At the r2SCAN+rVV10 level, the reaction O-H* + (O)2SiCl2* → (O)3SiCl* + HCl (later ligand exchange; following O-H* + SiCl4 → O-SiCl3* + HCl and then O-H* + O-SiCl3* → (O)2SiCl2* + HCl; the grafted Si is bonded to three O of the surface) on hydroxylated monoclinic HfO2(001), with 7.6 bridging OH per nm² (1.06 nm² cell) (remark: the saddle covers only part of the step; the saddle may be that of another motion; charges from the smooth valence density) shows a Bader partial charge q of the Hf reaction center in the transition state of 2.61 e, a Bader partial charge q of the O reaction center in the transition state of -1.23 e, a Bader partial charge q of the H reaction center in the transition state of 0.48 e, a Bader partial charge q of the Si reaction center in the transition state of 3.14 e and a Bader partial charge q of the Cl reaction center in the transition state of -0.59 e.